DFT results

Task: estimate the transition-state theory on RPBE//r2SCAN+rVV10 result for the reaction O-Cr(C5H5)* + H2O → O-Cr(OH)* + CpH (co-reactant's ligand exchange; following O-H* + CrCp2 → O-Cr(C5H5)* + CpH; the grafted Cr is bonded to one O and one OH of the surface) on silanol-terminated SiO$_2$(101) in the α-cristobalite structure, α$_{OH}$ = 4.9 OH/nm² (single silanols only) (A = 1.63 nm² per surface cell) (remark: r2SCAN+rVV10 missed its lab check on barriers; a lower path may exist).
Answer: log10[k(300 °C)/s⁻¹], starting from the adsorbed state 1.9 and log10[k(400 °C)/s⁻¹], starting from the adsorbed state 3.3